Ca4As3 in I-43d, no spin
functional: PBE
ρ: 3.55 g cm⁻³
cohesive energy per atom: 3.49 eV atom⁻¹
N(E_F): 0.80 per eV per atom